{"formula": "Sc2IrCu", "sg": "P4/mmm", "xc": "r²SCAN", "CIE L*": 71, "CIELAB a*": 5, "b*": 8, "CIELAB chroma": 9}
{"formula": "orthorhombic GaPd₃Sr₄", "sg": "Pmm2", "xc": "r²SCAN", "CIE L*": 77, "CIELAB a*": -1, "b*": 10, "CIELAB chroma": 10}
{"formula": "monoclinic AgY₆Te₃Se₂", "sg": "C2/m", "xc": "r2SCAN+rVV10", "CIE L*": 64, "CIELAB a*": 4, "b*": 15, "CIELAB chroma": 16}
{"formula": "cubic RhInBa₂O₆", "sg": "Fm-3m", "xc": "r²SCAN", "CIE L*": 50, "CIELAB a*": 7, "b*": 5, "CIELAB chroma": 9}